Q: What does HSE06+D3 give for C₈H₄P₂ in #14?
A: The calculated E_g is 2.76 eV.

Task: estimate the LDA result for ditungsten trinitride (W₂N₃) in #194.
Answer: calculated E_g 0.00 eV

Q: What does HSE06+D3 give for ordered Ta₀.₅Nb₀.₅I₃Br in #5 (uniaxial strain ε = -0.75% along [010])?
A: The calculated minimum direct band gap is 0.898 eV, the strain energy is 0.447 meV/atom and the uniaxial stress (tension positive) is -0.511 GPa.

Task: estimate the HSE06 result for GaBNAs in #25.
Answer: calculated E_g 0.00 eV

Q: What does PET-MAD-S 1.6 (machine-learned potential) give for ordered Hf₀.₅Ti₀.₅GeO₄ in #82?
A: The mean atomic volume is 9.9 Å³ per atom.

Q: What does PET-OMat-S (machine-learned potential) give for Fe5Co2Ni in R3m (+3.6% biaxial strain in the (0001) plane)?
A: The mean atomic volume is 12.1 Å³ per atom.

Q: What does rVV10 give for C₁₀H₈BrN₃O₂ in #11 (+2% (001) biaxial strain, out-of-plane dimension fixed)?
A: The calculated minimum direct band gap is 2.252 eV.

Task: estimate the r2SCAN result for Hf₂Ti₄PtSb in #6.
Answer: mean atomic volume 18.0 Å³ per atom

Q: What does r2SCAN give for SnGe3C6 in Imm2?
A: The ΔH_f is 0.78 eV/atom.

Q: What does PBEsol give for InB3P3As in Cm (-0.5% biaxial strain in the (001) plane)?
A: The density of states N(E) averaged over approximately E_F ± 0.2 eV is 0.074 states/eV per atom, the strain energy is 0.541 meV/atom and the average in-plane normal stress (+ tensile, − compressive) is -1.032 GPa.

Q: What does r2SCAN+rVV10 give for C₁₂H₁₆CdN₂S₈ in #12 (+1.6% (010) biaxial strain, out-of-plane dimension fixed)?
A: The strain energy is 0.766 meV/atom and the average in-plane normal stress (+ tensile, − compressive) is 0.543 GPa.

Task: estimate the PBE result for Hf₂ZrCo₂Ga₆ in #59.
Answer: ΔH_f -0.45 eV/atom

Q: What does rVV10 give for C₆H₁₈N₈O₆S₂ in #2 (-2.4% biaxial strain parallel to (001)) (remark: doubtful)?
A: The directionally averaged hole effective mass (harmonic mean) is 5.954 m_e.

Q: What does r2SCAN give for BaMn₂Al₂ in #139?
A: The bulk modulus B_0 is 44 GPa.

Q: What does r2SCAN+D3(BJ) give for ordered Ga₀.₈₇₅Al₀.₁₂₅Te₀.₂₅Se₀.₇₅ in #156 (uniaxial strain ε = -1% along [11̄00])?
A: The avg. transverse strain ε_T is 0.247 %.

Q: What does LDA give for Cs2TlRhCl6 in Fm-3m?
A: The bulk modulus B_0 is 32 GPa.

Task: estimate the EAM (force field) result for Pd₂AuMg in #131 (uniaxial strain ε = +0.5% along [110]).
Answer: strain energy 0.088 meV/atom and uniaxial stress (tension positive) 0.343 GPa

Task: estimate the PBEsol result for Cu₂AsCl in #156 (P = 4.5 GPa).
Answer: mean atomic volume 15.7 Å³ per atom

Task: estimate the PBEsol result for La₃Rh₄Si₄ in #71.
Answer: density of states N(E) averaged over approximately E_F ± 0.4 eV 0.577 states/eV per atom

Q: What does HSE06 give for CuZnHgBSe₄ in #82?
A: The calculated minimum direct band gap is 1.322 eV and the directionally averaged hole effective mass (harmonic mean) is 0.279 m_e.

Task: estimate the r2SCAN result for TiW2AlC2 in P63/mmc (-1.5% biaxial strain in the (0001) plane).
Answer: density of states N(E) averaged over approximately E_F ± 0.4 eV 0.395 states/eV per atom, strain energy 8.955 meV/atom and average in-plane normal stress (+ tensile, − compressive) -8.215 GPa

Q: What does vdW-DF give for TiW₂Al₆ in #21 (P = 3 GPa)?
A: The density of states N(E) averaged over approximately E_F ± 0.2 eV is 0.785 states/eV per atom.

Q: What does PBEsol give for Ca₅Bi₂OSe in #123?
A: The ΔH_f is -1.64 eV/atom.

Task: estimate the LAK result for Rb₂SnBr₂I₂ in #139.
Answer: ΔH_f -1.49 eV/atom